DFT results

## cubic PtCo3Al4 in Im-3m
MACE-MPA-0 (machine-learned potential) results
Hill-averaged shear modulus GH: 85.44 GPa
VRH Young's modulus: 222.9 GPa
elastic stiffness c11: 255.5 GPa
elastic stiffness c12: 157.4 GPa
elastic stiffness c44: 123.9 GPa
polycrystalline Poisson's ratio ν (Hill average): 0.304

## Ba3CaS4 in Pmma
HSE06 results
V/N: 30.7 Å3/atom

## rhombohedral CuGeO3 in R3c
LDA+SOC results
density of states within about 0.2 eV of the Fermi energy: 0.494 states/eV per atom
maximum local spin moment: 0.604 μ_B
largest orbital moment magnitude on any atom: 0.083 μ_B

## InGaNAs in Pmm2
PBEsol results
density of states within about 0.4 eV of the Fermi energy: 0.168 states/eV per atom

## hexagonal Mg2RhAl in P63/mmc
PBEsol results
density of states within about 0.2 eV of the Fermi energy: 0.562 states/eV per atom
Hill-averaged shear modulus GH: 39.40 GPa
VRH Young's modulus: 102.9 GPa
elastic stiffness c11: 159.8 GPa
elastic stiffness c12: 82.30 GPa
elastic stiffness c13: 58.48 GPa

## tetragonal FePdCu2 in I-4m2, uud spin arrangement
PBEsol results
total magnetic moment per atom: 0.28 μB per atom

## trigonal CaMnTeSO8 in P3m1
r²SCAN results
ΔHf: -1.74 eV per atom

## rhombohedral Sc3Ti5C8 in R-3m
PET-OMat-S (machine-learned potential) results
ΔHf: -0.62 eV per atom

## orthorhombic BaTl2O4 in Cmcm, +1.5% uniaxial deformation along [001]
r²SCAN results
largest Ba–ligand distance in the first coordination shell: 3.031 Å
mean strain normal to the load axis: -0.597 %

## hexagonal BS in P63mc
LDA results
density of states within about 0.2 eV of the Fermi energy: 0.322 states/eV per atom
energy per atom referenced to the R-3m structure: 807.5 meV/atom

## C22H24S2 in P-1
optB88-vdW results
remark: doubtful
me*: 4.49 m0

## tetragonal TiAg3 in I4/mmm
LDA results
elastic stiffness c12: 111.2 GPa
elastic stiffness c13: 136.9 GPa
elastic stiffness c33: 161.5 GPa
elastic stiffness c44: 89.29 GPa
polycrystalline Poisson's ratio ν (Hill average): 0.366
polycrystalline longitudinal elastic wave velocity vl: 4.563 km/s